CuCNO (space group P6₃mc, hexagonal)
functional: DFT-PBEsol
remark: without LO-TO splitting
highest-frequency Γ mode without LO–TO splitting: 2394 cm^-1

Ga6As5Sb (space group P3m1)
functional: DFT (LDA)
remark: doubtful: it includes the strain energy of another functional's geometry
ΔEf: -0.25 eV atom⁻¹

Sr₂CAs₂ClBr (space group Cm, monoclinic), uniaxially strained by -0.5% along [010]
functional: WC
calculated smallest direct gap: 1.237 eV

ScTiCu₂ (space group Pmma, orthorhombic)
functional: DFT-PBEsol
volume: 15.2 Å^3/atom

aluminum monoxycarbide (Al₂CO) (space group R-3m, rhombohedral), (11-20) biaxial strain, ε = +1%
functional: DFT-PBEsol
lowest zone-centre optic mode frequency (negative when imaginary): 143.6 cm^-1

PdAgN₂ (space group P6₃/mmc, hexagonal)
functional: LDA (VWN)
calculated electronic band gap: 0.00 eV

Ba₄CuZn (space group P4/mmm, tetragonal)
functional: DFT (r2SCAN)
remark: without LO-TO splitting
highest-frequency Γ mode without LO–TO splitting: 108 cm^-1

Mo₂Cr₃Fe (space group R-3m, rhombohedral)
functional: SCAN
calculated electronic band gap: 0.00 eV

ordered GaP₀.₅As₀.₂₅Sb₀.₂₅ (space group P3m1, trigonal)
functional: PBEsol+D3
remark: doubtful: it includes the strain energy of another functional's geometry
ΔEf: -0.24 eV atom⁻¹

Ti₂Ge₅C₇ (space group R3m, rhombohedral)
functional: PET-OMat-S+D3(BJ) (machine-learned potential)
polycrystalline shear modulus in the Voigt-Reuss-Hill approximation: 90.90 GPa
polycrystalline Young's modulus (Hill): 230.9 GPa
elastic constant C11: 330.6 GPa
elastic constant C12: 97.54 GPa
elastic constant C13: 77.85 GPa
elastic constant C33: 337.4 GPa

Sc2NiAg (space group P4/mmm)
functional: DFT-PBEsol
lowest zone-centre optic mode frequency (negative when imaginary): 105.8 cm^-1

MnNi7 (space group Fm-3m), -1.5% biaxial strain in the (001) plane
functional: MACE-MPA-0 (machine-learned potential)
lowest zone-centre optic mode frequency (negative when imaginary): 121.0 cm^-1

Co2HfGa (space group P4/mmm)
functional: r2SCAN-L
calculated electronic band gap: 0.00 eV

Cd4HgS3Te2 (space group R3m)
functional: BEEF-vdW
ΔEf: -0.43 eV atom⁻¹

Ag₂PbBr₄ (space group C2/m, monoclinic)
functional: LDA (VWN)
calculated electronic band gap: 2.19 eV

La₂Rh (space group R-3m, rhombohedral)
functional: vdW-DF-C09
ΔEf: -0.46 eV atom⁻¹

Na₂Li₂CaP₂ (space group R-3m, rhombohedral), uniaxially strained by -2.4% along [1-100]
functional: DFT (LDA)
volume: 18.2 Å^3/atom

GeSb₂Se₂Te₂ (space group R-3m, rhombohedral), (10-10) biaxial strain, ε = -1%
functional: DFT (r2SCAN)
lattice parameter along the a axis: 4.171 Å
c lattice constant: 38.02 Å
ρ_calc: 6.403 g/cm3
avg. NN distance rNN: 2.895 Å
minimum first-shell distance around Se: 2.801 Å
d_max from Se to its first coordination shell: 3.135 Å

CrNiF6 (space group R-3)
functional: rMS-RPBEl
net spin moment: 0.00 μB/atom

Ti₃WIr₂ (space group P4/mmm, tetragonal)
functional: DFT-PBEsol
ρ × λ parallel to the c axis: 22.82 10⁻¹⁶ Ω m²

TaBiO₅ (space group P4/n, tetragonal)
functional: hybrid DFT (HSE06)
volume: 14.0 Å^3/atom

BaAgP (space group P-6m2, hexagonal), uniaxially strained by -1.5% along [0001]
functional: hybrid DFT (HSE06)
lattice parameter along the a axis: 4.477 Å
c lattice constant: 4.483 Å
ρ_calc: 5.895 g/cm3
avg. NN distance rNN: 2.863 Å
minimum first-shell distance around P: 2.585 Å
d_max from P to its first coordination shell: 2.585 Å

Y₄AsP₂Se (space group P2/m, monoclinic), (001) biaxial strain, ε = -1.5%
functional: DFT (r2SCAN)
d_max from Se to its first coordination shell: 2.919 Å
strain perpendicular to the (001) plane: 1.102 %

YGaN₂ (space group P-4m2, tetragonal)
functional: DFT (LDA)
volume: 14.1 Å^3/atom